First-principles data

According to r2SCAN, the recoil ejection of Hf from the surface of rearranged form of bare monoclinic HfO2(001) (kick 50° from the outward normal at a random open azimuth to the Hf atom, which has 5 Hf-O bonds to the surface and lies 0.92 Å below the highest atom, 1.06 nm² cell at 0 K) (remark: not checked against measurements) has a single-point removal energy of neutral Hf with no geometry optimization of 23.26 eV.

According to HSE06 on r2SCAN geometries, the recoil ejection of H from the surface of Si(111), with one H on each top Si atom, then modified (added HCl: 5.2 per nm²) (kick along the outward normal to the H atom, which has 1 H-Si bond to the surface and lies 2.27 Å below the highest atom, 1.15 nm² cell at 0 K) (remark: the same calculation in r2SCAN missed its lab check on differences between elements' cohesive energies) has a single-point removal energy of neutral H with no geometry optimization of 3.68 eV.

At the PBEsol on r2SCAN geometries level, the recoil ejection of Zn from the surface of fluorinated wurtzite ZnO(0001), with 5.6 bridging F per nm² (outward normal recoil of Zn (3 Zn-O, 2 Zn-F surface bonds, depth 1.10 Å below the top atom), cell area 1.08 nm², 0 K) (remark: not checked against measurements) shows a single-point removal energy of neutral Zn with no geometry optimization of 7.77 eV.

At the PBEsol on r2SCAN geometries level, the recoil ejection of F from the surface of monolayer MoS$_2$ decorated with F at 1.4 per nm² (F recoil perpendicular to and away from the surface, outermost site, 1 F–S surface bond, cell area 1.40 nm², 0 K) (remark: not checked against measurements) shows a single-point removal energy of neutral F with no geometry optimization of 3.03 eV.

At the r2SCAN+rVV10 on r2SCAN geometries level, the recoil ejection of CuN from the surface of initially clean Cu(111) with 6.1 N atoms added per nm² (kick along the outward normal to the group CuN as a whole with ligands that it shared with its neighbours, which has 5 Cu-Cu, 1 Cu-N and 3 N-Cu bonds to the surface and whose Cu is outermost, 0.66 nm² cell at 0 K) (remark: the same calculation in r2SCAN missed its lab check on differences between elements' cohesive energies) shows an energy cost of removing a neutral CuN group with both fragment and surface held rigid of 7.68 eV.

According to r2SCAN, the recoil ejection of Mo from the surface of initially clean Mo(110) with 4.8 S atoms added per nm² (outward normal kick, Mo site with 10 Mo-Mo and 1 Mo-S bonds to the surface, 1.83 Å down from the uppermost atom, 0.84 nm² surface cell at 0 K) (remark: this method missed its lab check on differences between elements' cohesive energies) has a single-point removal energy of neutral Mo with no geometry optimization of 7.12 eV.

According to HSE06 on r2SCAN geometries, the recoil ejection of F from the surface of hydroxylated α-Al2O3(0001), with 15.3 bridging OH per nm², then modified (added HF: 0.7 per nm²) (1.37 nm² slab at 0 K, F launched along the outward normal from 3.22 Å below the top atom, 2 bonds to substrate Al) (remark: not checked against measurements) has a single-point removal energy of neutral F with no geometry optimization of 7.45 eV.

According to PBEsol on r2SCAN geometries, the recoil ejection of O from the surface of bare anatase TiO2(001) (kick along the outward normal to the O atom, which has 3 O-Ti bonds to the surface and lies 0.92 Å below the highest atom, 1.28 nm² cell at 0 K) (remark: not checked against measurements) has a single-point removal energy of neutral O with no geometry optimization of 8.89 eV.

At the HSE06 on r2SCAN geometries level, the recoil ejection of SiF2(NH2)(NH3) from the surface of rearranged form of amorphous Si3N4 with NH2 and NH, then modified (added HF: 6.9 per nm²) (kick along the outward normal to the group fragment of 1 Si, 2 F, 2 N and 5 H as a whole, which has 1 Si-N bond to the surface and whose Si lies 1.24 Å below the highest atom, 1.16 nm² cell at 0 K) (remark: not checked against measurements; a learned potential made the glass) shows a frozen-atom removal energy (to take neutral fragment of 1 Si, 2 F, 2 N and 5 H far away with every atom frozen) of 5.67 eV.

According to RPBE on r2SCAN geometries, the recoil ejection of Mg from the surface of initially clean MgO(100) in which O is replaced by 2 Cl, 5.7 per square nanometre (1.41 nm² slab at 0 K, Mg launched along the outward normal from 1.42 Å below the top atom, 6 bonds to substrate Cl) (remark: not checked against measurements) has a single-point removal energy of neutral Mg with no geometry optimization of 8.09 eV.

At the HSE06 on r2SCAN geometries level, the recoil ejection of Si(OH)2 from the surface of a-SiO$_2$ with 2.1 OSi(CH3)3 and 2.1 OH per nm² (center-of-mass impulse on Si(OH)$_2$ along the outward normal, with its Si atom 4.83 Å below the highest atom and 2 Si-O bonds to the substrate, cell area 1.45 nm², T = 0 K) (remark: not checked against measurements; a learned potential made the glass) shows an energy cost of removing a neutral Si(OH)$_2$ group with both fragment and surface held rigid of 10.55 eV.

According to RPBE on r2SCAN geometries, the recoil ejection of In from the surface of bare bixbyite In2O3(111) (kick 25° from the outward normal at a random open azimuth to the In atom, which has 5 In-O bonds to the surface and lies 0.87 Å below the highest atom, 1.78 nm² cell at 0 K) (remark: not checked against measurements) has a single-point removal energy of neutral In with no geometry optimization of 10.14 eV.

According to PBEsol on r2SCAN geometries, the recoil ejection of GeCl from the surface of Si0.5Ge0.5(100)-(2×1), with one H on each dimer atom, then modified (H replaced by Cl: 4.9 per nm²) (kick along the outward normal to the group GeCl as a whole, which has 2 Ge-Ge and 1 Ge-Si bonds to the surface and whose Ge lies 2.06 Å below the highest atom, 1.22 nm² cell at 0 K) (remark: not checked against measurements) has an energy cost of removing a neutral GeCl group with both fragment and surface held rigid of 5.02 eV.

At the r2SCAN+rVV10 on r2SCAN geometries level, the recoil ejection of OH from the surface of hydroxylated monoclinic ZrO2(001), with 7.5 bridging OH per nm² (kick along the outward normal to the group OH as a whole, which has 2 O-Zr bonds to the surface and whose O lies 0.48 Å below the highest atom, 1.07 nm² cell at 0 K) (remark: not checked against measurements) shows an energy cost of removing a neutral OH group with both fragment and surface held rigid of 5.93 eV.

According to RPBE on r2SCAN geometries, the recoil ejection of Pt from the surface of clean Pt(110) (θ = 0° kick along the outward normal to the uppermost atom (Pt, 7 Pt-Pt bonds), 0.87 nm² cell, 0 K) (remark: the same calculation in r2SCAN missed its lab check on differences between elements' cohesive energies) has a single-point removal energy of neutral Pt with no geometry optimization of 5.02 eV.

At the PBEsol on r2SCAN geometries level, the recoil ejection of AlO from the surface of initially bare Al(110), then modified (added O: 2.2 per nm²) (kick along the outward normal to the group AlO as a whole with ligands that it shared with its neighbours, which has 6 Al-Al, 1 Al-O and 2 O-Al bonds to the surface and whose Al lies 1.29 Å below the highest atom, 0.90 nm² cell at 0 K) (remark: the same calculation in r2SCAN missed its lab check on differences between elements' cohesive energies) shows an energy cost of removing a neutral AlO group with both fragment and surface held rigid of 7.36 eV.

At the RPBE on r2SCAN geometries level, the recoil ejection of W from the surface of initially clean W(110) with 4.7 F atoms added per nm² (outward normal kick, W site with 10 W-W and 1 W-F bonds to the surface, 1.59 Å down from the uppermost atom, 0.85 nm² surface cell at 0 K) (remark: the same calculation in r2SCAN missed its lab check on differences between elements' cohesive energies; the free atom's calculated spin isn't the real one's) shows a single-point removal energy of neutral W with no geometry optimization of 8.73 eV.

According to r2SCAN+rVV10 on r2SCAN geometries, the recoil ejection of Br from the surface of bare p(2×2) buckled-dimer (100) surface of germanium modified by adding 3.1 bromine atoms per square nanometer (Br recoil perpendicular to and away from the surface, outermost site, 1 Br–Ge surface bond, cell area 1.28 nm², 0 K) (remark: the same calculation in r2SCAN missed its lab check on differences between elements' cohesive energies) has a single-point removal energy of neutral Br with no geometry optimization of 3.34 eV.

According to HSE06 on r2SCAN geometries, the recoil ejection of O from the surface of rearranged form of fluorinated β-Ga2O3(010), with terminal F and bridging F (kick 25° from the outward normal at a random open azimuth to the O atom with 3 O-Ga bonds to the surface, 1.75 Å below the highest atom, 1.37 nm² cell at 0 K) (remark: not checked against measurements) has a single-point removal energy of neutral O with no geometry optimization of 7.76 eV.